ThPtIn (P-62m): calculated and measured properties

Lattice constant c
- calculated, r²SCAN: 4.196 Å
- expt.: 4.166 Å (Fe2P type, along c)

Lattice constant a
- calculated, r²SCAN: 7.592 Å
- expt.: 7.535 Å (Fe2P type, along a)